- Sn₂SSe₃ (space group No. 164), -1% (0001) biaxial strain: r2SCAN+D3(BJ) unit-cell parameter a 3.747 Å, c lattice constant 24.80 Å, calculated density 5.578 g/cm^3, average nearest-neighbour interatomic distance 2.659 Å, shortest bond length from S to its first coordination sphere 2.598 Å, distance from S to its farthest first-shell neighbor 2.598 Å
- In6PSb5 (space group Pm): PBEsol unit-cell parameter a 7.852 Å, unit-cell edge length b 4.536 Å, c lattice constant 11.10 Å, calculated density 5.579 g/cm^3, average nearest-neighbour interatomic distance 2.728 Å, lattice angle β of the conventional cell 90.06 degrees